Calculated properties

C6H7ClO3 (P1) was studied in rVV10, where its volume equals 9.2 Å³ per atom.